indium tin fluoride (In2SnF4) (I4/mmm) by LDA (VWN) -> calculated bandgap 1.14 eV
POBr (P4/nmm) by HSE06+D3(BJ) -> heat of formation -0.48 eV atom⁻¹
Al4ZnP4S (R3m) by r²SCAN (remark: without LO-TO splitting) -> maximum zone-center phonon frequency (no LO-TO splitting) 483 cm⁻¹
Pt-Pd-In compound PtPdIn (C2/m) by HSE06 -> calculated bandgap 0.00 eV
CaAlSb (I4/mmm) by MS-PBEl -> average DOS within approximately ±0.2 eV of the Fermi level 0.447 states/eV per atom
barium titanium oxide (Ba3Ti2O7) (I4/mmm) by optB86b-vdW+U -> electron effective mass m* 0.70 m_e
Y-Cu-Pb compound YCu2Pb (Fm-3m) by PBEsol -> mass per unit volume 9.529 g/cm³, average nearest-neighbor distance 2.882 Å, unit cell dimension a 6.657 Å, average distance from the Pb site to its 8 nearest neighbors 2.882 Å
Ga2Li2Se3S (C2) by HISS+SOC -> electron effective mass m* 0.28 m_e
Ti-Ir-Rh compound TiIrRh2 (P4/mmm) by SOGGA -> calculated bandgap 0.00 eV
V2TiSi2C5 (P3m1) by r²SCAN-L -> average DOS within approximately ±0.2 eV of the Fermi level 0.482 states/eV per atom
chalcopyrite-type CuPN2, -2.4% biaxial strain in the (110) plane by LDA -> volume 9.0 Å^3/atom
CsScMnCl6 (P312) by HSE06 -> volume 32.9 Å^3/atom
La-Ag-Pt-In compound LaAgPt2In2 (Cccm) by PBEsol -> average DOS within approximately ±0.4 eV of the Fermi level 0.616 states/eV per atom, arithmetic mean of the Voigt and Reuss shear moduli 45.71 GPa, VRH Young's modulus 121.5 GPa, ν_VRH 0.329, polycrystalline longitudinal sound velocity 3.942 km/s, isotropic aggregate V_S 1.992 km/s
BaSb2B2O7 (R32) by AM05 -> calculated direct gap E_g,dir 2.956 eV
copper zinc hafnium sulfide (Cu2ZnHfS4) (I-42m) by r²SCAN (remark: doubtful) -> reciprocal of the direction-averaged inverse hole effective mass 1.795 m_e
LaTi2AlC (P4/mmm) by PBEsol+DMFT -> maximum dynamically screened moment of a d shell in the paramagnetic state 0.306 μ_B, largest equal-time local magnetic moment of any d shell 1.607 μ_B, quasiparticle mass renormalization 1.327
Sr-Zn-Pd-Ga compound SrZnPd2Ga (I-4m2) by HSE06 -> average DOS within approximately ±0.2 eV of the Fermi level 0.355 states/eV per atom
indium aluminum phosphide (In2Al3P5) (I-4m2) by GFN1-xTB (tight binding) -> arithmetic mean of the Voigt and Reuss shear moduli 29.14 GPa, VRH Young's modulus 76.66 GPa, elastic modulus C11 116.2 GPa, elastic modulus C12 38.42 GPa, elastic modulus C13 55.75 GPa, elastic modulus C33 90.66 GPa
Ir-Cu compound Ir7Cu (Fm-3m) by PBEsol -> volume 13.8 Å^3/atom
magnesium mercury oxide (Mg3HgO4) (Imm2) by PBEsol -> isotropic aggregate V_S 2.056 km/s, elastic-constant Debye temperature T_D 298.3 K
cesium tantalum fluoride (CsTaF6) (Fm-3m) by r²SCAN (remark: doubtful) -> electron effective mass m* 8.25 m_e
CuBa2O2F (R-3m) by r²SCAN (remark: doubtful) -> reciprocal of the direction-averaged inverse hole effective mass 5.839 m_e
NbScCaBaO6 (F-43m) by AK13 (remark: doubtful) -> reciprocal of the direction-averaged inverse hole effective mass 1.605 m_e
AlCdSbSe (R3m) by optB88-vdW -> elastic-constant Debye temperature T_D 228.8 K